rev-vdW-DF2 run on cyclo[CH(CH3)CH2N(CH3)2SiHO] adsorbed on Ni(111) finished: internal C-O bond length of the adsorbate = 1.42 Å, internal Si-O bond length of the adsorbate = 1.68 Å